adlayer of dmpd on Ru(0001), 1.59 nm² cell, dmpd: 2,4-dimethylpentadienyl
functional: rev-vdW-DF2
WF at 0.6 per nm²: 4.45 eV
average Bader charge per adsorbate at a coverage of 0.6 nm⁻²: -0.58 e
WF at 1.3 per nm²: 3.85 eV
average Bader charge per adsorbate at a coverage of 1.3 nm⁻²: -0.66 e
WF at 1.9 per nm²: 3.51 eV
average Bader charge per adsorbate at a coverage of 1.9 nm⁻²: -0.71 e

PbTi2C MAX phase, r2SCAN lattice parameters and atomic positions
functional: r2SCAN
a-axis ρ₀λ figure of merit in the constant-mean-free-path approximation: 9.60 ×10⁻¹⁶ Ω m²
resistivity–mean free path product for transport along c, constant-λ approximation: 35.2 ×10⁻¹⁶ Ω m²
ρ·λ (constant-MFP model, with ρ taken as 3/Tr σ): 12.7 ×10⁻¹⁶ Ω m²

monoclinic gallia, substitutional Li impurity at the Ga site, tetrahedrally coordinated Ga site, q = -2, without scattering by free carriers, orientation-averaged
functional: PBEsol (partly with r²SCAN force constants) + T-matrix and Boltzmann transport
remark: the same calculation in r2SCAN missed its lab check on dopants that give free carriers; the defect's scattering is probably a little low; the change in the bonds probably reaches beyond the atoms calculated
critical defect density nc for a 10% loss of lattice thermal conductivity (LTC) at room temperature: 8.1e+19 per cm³

asymmetric 54.0° grain boundary (-2 -11 8)/(-4 -1 2) (Σ63) in fcc Rh
functional: PBEsol + Landauer transport
remark: the same calculation in r2SCAN missed its lab check; a form of nearly equal energy has another resistance
areal resistance: 0.459 fΩ m²
average electron reflection coefficient, incident from the (-2 -11 8) grain: 51.3 %
average electron reflection coefficient, incident from the (-4 -1 2) grain: 51.9 %
specific Landauer conductance (per unit area): 1.124 ×10¹⁵ S/m²

HfO2 (polar orthorhombic, Pca2_1) co-doped with Y on 3.12% and Sc on 3.12% of cation sites, with charge-compensating vacancies on 1.56% of the O sublattice, zero external stress, one Hf30YScO63 SQS supercell, one domain, index 1 for the long axis and 3 for the polar axis, pointing along P relative to fluorite
functional: r²SCAN+rVV10
remark: not checked against measurements
piezoelectric strain coefficient d33: -2.0 pm/V
piezoelectric strain coefficient d31: -2.2 pm/V
piezoelectric strain coefficient d32: -1.7 pm/V
piezoelectric strain coefficient d15: -2.1 pm/V
piezoelectric strain coefficient d24: 6.8 pm/V
piezoelectric strain coefficient d33,f of a laterally clamped film, along c: -3.19 pm/V

amorphous 1:3:2 indium-gallium-zinc oxide, O atom (bonded to 1 In, 1 Ga and 1 Zn at 1.83 to 2.06 Å), quenched structure 3, no defects
functional: LAK on r²SCAN geometries
remark: such values missed their lab check; a learned potential made the glass
electric quadrupole coupling constant C_Q of the O-17 nucleus: 4.39 MHz

substitutional S at a site 4.4 Å below the Ir(111) surface
functional: r²SCAN+rVV10 on rescaled rev-vdW-DF2 geometries
remark: the same calculation in rev-vdW-DF2 missed its lab check on pure metals
reaction energy for substituting S for Ir, consuming H2S(g) and releasing H2(g) and Ir(s): 2.64 eV

loss of one Br atom from adsorbed AlBr3 to the surface, forming AlBr2* and Br*, on Al-terminated Al3Ti(110)
functional: r²SCAN+rVV10//rev-vdW-DF2
remark: the same calculation in rev-vdW-DF2 missed its lab check
reaction barrier measured from the adsorbed reactant: 0.12 eV
transition-state level on the energy profile, with the gas-phase reactant as zero: -2.15 eV

one hydrogen atom at an oxygen vacancy site in a-InGaZnO4 (cooling rate of 270 K/ps), H bound to a pair of Zn atoms at distances of 1.66 and 1.66 Å, q = -1, no O closer to H than the one at 2.66 Å
functional: r2SCAN
remark: a learned potential made the glass; this method's wavenumbers just missed their lab check
top harmonic frequency among the H vibrations: 1631 1/cm
net charge on H by Bader partitioning: -0.44 e

2H-MoS2:Ta (P63/mmc, 12.5% Mo-site substitution, [Ta] = 2.3×10²¹ cm⁻³), bulk layered structure, periodically repeated neutral impurities, r2SCAN+rVV10 lattice of the pure host, spin-orbit coupling not included
functional: LAK on r²SCAN+rVV10 geometries
remark: not checked against measurements
impurity scattering potential for holes (rms matrix element times cell volume) at q = 1.14 Å⁻¹ and 0.90 eV from the valence band edge: 68 eV Å³

a free-standing (111) film of 5 cation layers cut from non-polar orthorhombic (Pbcn) Hf0.5Zr0.5O2, indexed on a 4.9 × 5.7 × 5.2 Å cell, Hf and Zr in alternate planes, at +3% biaxial strain, bare
functional: r²SCAN+rVV10
remark: not checked against measurements; it may have no barrier to the lower form; only metastable; the k-mesh can miss a band edge
Eea relative to the bulk conduction-band edge (positively polarised face): 2.57 eV
electron affinity χ of the negatively poled surface, referenced to the bulk conduction band minimum: 2.67 eV

hydrogen-terminated Si(110) surface, reaction AsH3(g) + H* → AsH2* + H2(g) (exchange with a surface group; the two bonds swap partners) at a surface Si atom, 1.25 nm² surface cell
functional: r²SCAN+rVV10
remark: not checked against measurements
pre-reaction adsorption energy, negative when bound: -0.15 eV
ΔE_rxn from the separated reactants to the separated products: -0.36 eV
reaction energy to the adsorbed product state, referenced to the separated reactants, before desorption: -0.39 eV
desorption energy of the gaseous product: 0.04 eV

BuSH adsorbed on Mo(110), with half a layer of O in threefold hollows (2×1), coverage 0.89 per nm², reacted: split into C4H9S (on Mo) and H (on Mo), 1 S-H bond opened
functional: rev-vdW-DF2
remark: not checked against measurements; other products may be lower
E_ads for reactive adsorption from the gas phase (negative if exothermic): -2.32 eV

Si–Si bond cleavage in the silicon cluster model Si(SiH3)2(OH)-SiH3 by two HF molecules in aqueous solution, associative mechanism, 3 additional explicit waters, preformed etchant complex at 1 mol/L
functional: ωB97M-V/SMD//B3LYP-D4
remark: this method missed its lab check
electronic energy of the exit-channel complex relative to the separated-reactant asymptote: -132.9 kJ mol⁻¹

2H-molybdenum diselenide (P6_3/mmc), substitutional Y impurity at the Mo site
functional: HSE06
Y–Se nearest-neighbour bond length for charge -3: 2.69 Å
displacement of Y from the lattice site in charge state -3: 0.01 Å

gas-phase reaction Al(EtCp)(CH3)2 → Al(CH3)3 + cyclo[C(CH2)CHCHCHCH]
functional: r²SCAN+rVV10//PBE0-D3(BJ)
remark: the same calculation in ωB97M-V missed its lab check on main-group barriers; a bond opens before this saddle, over an unknown barrier
ΔH‡ at 298 K for one step: 169.0 kJ mol⁻¹

B2 on the mixed nickel/silicon-terminated NiSi (111) surface
functional: rev-vdW-DF2
Bader charge on the adsorbate (net): -1.85 e
change in work function due to adsorption of one adsorbate per 1.16 nm²: 0.05 eV
highest-frequency harmonic mode of the adsorbate: 1006 1/cm

amorphous InZnO_x (In/Zn = 1/2), In atom (with a share of the trapped electrons; neighbours O at 2.22, 2.22, 2.35 and 2.43 Å; nearest metal Zn at 2.69 Å; 1.93 Å from the defect) at an O vacancy holding one H (charge -1; as H on metal; the missing O was bonded to 1 In and 3 Zn; nearest metals In at 1.9 Å, Zn at 1.9 Å, Zn at 2.3 Å, Zn at 2.4 Å and Zn at 3.6 Å)
functional: r2SCAN
remark: not checked against measurements; a learned potential made the glass; it may ionize in a larger cell; metals trap two of the electrons, and in HSE06 such forms are almost never as stable as charge +1; without the cell's charged background, about 0.2 eV higher per unit of positive charge; with the core hole its sign may differ
initial-state ΔBE(In 1s) vs. the In mean in the defect-free film: 0.16 eV
In 1s binding energy shift in the initial-state approximation, relative to the same atom without the defect: 0.07 eV

aqueous Si(OSiH3)(OH)2-OSiH3 + HF reaction (Si–O cleavage, SiO2 cluster model), 3 additional explicit water molecules, 1 M etchant, associative mechanism
functional: LC-ωPBE-D3(BJ)/SMD//B3LYP-D4
remark: this method missed its lab check; in ωB97M-V/SMD it lies below a neighboring minimum, so is no barrier from that side
G_rel of the 2nd TS (H transfer, 25 °C, reference: reactants at infinite separation): 43.6 kJ mol⁻¹

the gas-phase reaction [AlH2I]2 → 2 AlH2I
functional: a collision-limit estimate on ωB97M-V//PBE0-D3(BJ)
remark: not checked against measurements
log₁₀ of the upper-bound high-pressure-limit rate coefficient in s⁻¹ at 200 °C: 5.3
log₁₀ of the upper-bound high-pressure-limit rate coefficient in s⁻¹ at 300 °C: 7.6
log₁₀ of the upper-bound high-pressure-limit rate coefficient in s⁻¹ at 400 °C: 9.2

titanium (P6_3/mmc), substitutional Ta solute on the Ti site at the (0001) deformation fault (I2)
functional: RPBE on r²SCAN geometries
remark: not checked against measurements
E_seg at the site nearest the fault plane, negative for binding: -0.162 eV

the first transition state in the aqueous cleavage of the Si-Ge bond of Si(OSiH3)(GeH3)2-GeH3 (a cluster model of SiGe under its native oxide) by HF, 3 further explicit waters, etchant at 1 mol/L, associative path; at this point: Si-F forms and 2 H transfers
functional: B3LYP-D4/C-PCM
interatomic distance r(Si-Ge) for the bond to the departing group: 2.401 Å
magnitude of the imaginary frequency ν‡: 509 1/cm
interatomic distance r(Si-F) for the developing bond: 1.993 Å
angle of the bond being formed to the leaving-group bond: 86 deg

bond cleavage in CH2CCH2* yielding CH2CCH* and H* on the Mo/N-terminated (001) facet of β-phase Mo2N
functional: RPBE//rev-vdW-DF2
remark: not checked against measurements
reaction energy relative to isolated adsorbed species, without coadsorbate interactions: 0.06 eV

2H-aluminum nitride, substitutional Co impurity at the Al site
functional: HSE06
remark: this method missed its lab check
most positive stable charge: 1 e

hafnium-alloyed rutile TiO2 containing 4 Hf in place of Ti per 8 formula units, single SQS, zero stress, space group Cm, ideal rutile axes with a ≤ b
functional: LDA
remark: the same calculation in r2SCAN+rVV10 missed its lab check; the cell is polar, so this may be a frozen ferroelectric's response; undoped rutile TiO2 comes out much too soft
soft phonon frequency for polarization along a: 181 1/cm
polar soft-mode frequency ωSM along b: 181 1/cm
wavenumber of the soft transverse optical phonon polarised along c: 81 1/cm
soft-mode fraction of the ionic dielectric tensor component ε_ion,aa: 0.47
soft-mode fraction of the ionic dielectric constant along b: 0.47
soft-mode dielectric strength normalised to the sum over all polar phonons (E ∥ c): 0.28

an isolated pair of neutral Be and Se atoms, lowest electronic state found, classical scattering by the repulsive part of the potential, by centre-of-mass energy
functional: scalar-relativistic r²SCAN
remark: not checked against measurements
MTCS at 100 eV: 2.04 Å²
MTCS at 300 eV: 1.05 Å²
MTCS at 1000 eV: 0.457 Å²
MTCS at 3000 eV: 0.174 Å²

an isolated pair of neutral Sc and Bi atoms, lowest electronic state found
functional: scalar-relativistic r²SCAN
highest occupied molecular orbital (HOMO) energy at r = 0.3 Å: -5.12 eV
highest occupied molecular orbital (HOMO) energy at r = 0.35 Å: -5.31 eV
highest occupied molecular orbital (HOMO) energy at r = 0.4 Å: -3.70 eV
highest occupied molecular orbital (HOMO) energy at r = 0.45 Å: -3.82 eV
highest occupied molecular orbital (HOMO) energy at r = 0.5 Å: -3.85 eV
highest occupied molecular orbital (HOMO) energy at r = 0.6 Å: -4.05 eV

gas-phase reaction SnCl3(NiPr2) → SnHCl3 + iPrN=CMe2
functional: transition-state theory on r²SCAN-D4//PBE0-D3(BJ)
remark: not checked against measurements
log10 of the first-order rate coefficient at the high-pressure limit, in s⁻¹, at 200 °C: -7.9
log10 of the first-order rate coefficient at the high-pressure limit, in s⁻¹, at 300 °C: -4.2
log10 of the first-order rate coefficient at the high-pressure limit, in s⁻¹, at 400 °C: -1.6

homogeneous gas-phase protolytic reaction between MoCl5 and H2O2 producing Mo(OOH)Cl4 and HCl
functional: transition-state theory with Eckart tunneling on ωB97M-V//ωB97X-D3(BJ)
remark: this method missed its lab check on rates
log10 rate constant (cm3 molecule-1 s-1, 100 °C, high-P limit): -17.7
log10 rate constant (cm3 molecule-1 s-1, 200 °C, high-P limit): -17.0
log10 rate constant (cm3 molecule-1 s-1, 300 °C, high-P limit): -16.6
log10 rate constant (cm3 molecule-1 s-1, 400 °C, high-P limit): -16.2

unmodified HfO2(001) in the monoclinic phase, ordered monolayer of the sulfonic acid C4H10O3S (R-SO3H → RSO3* + H*, R = butyl, H* on a surface anion), 2-molecule cell, 2.53 molecules/nm²
functional: rev-vdW-DF2
remark: this kind of calculation missed its lab check; includes a rearrangement of the surface
d_SAM (top uncoated-surface atom to top adsorbate atom, excl. H): 5.1 Å

gaseous InH(OH)2, name: hydridodihydroxoindium
functional: B2GP-PLYP-D3(BJ)//ωB97X-D3(BJ)
remark: not checked against measurements
vertical IE: 10.85 eV
adiabatic ionisation potential (AIP) for forming the rearranged cation: 7.38 eV
EA (adiabatic): 0.81 eV
anion VDE: 1.79 eV

Ca2LiGe3 (Pnnm), r2SCAN-relaxed structure, c < a < b
functional: r²SCAN + spin-orbit coupling
⟨vF⟩: 6.10 ×10⁵ m/s